compound, space group, case, method, defect bond length d_H-Hf (shortest) [angstrom], length of the defect's F-H bond [angstrom]
orthorhombic HfO2, "Pca21, No. 29", "F-H pair (F(O)–H(i)), charge 0, at a 3-fold site of O, C1 symmetry", PBEsol at r2SCAN's lattice, 1.962, 2.029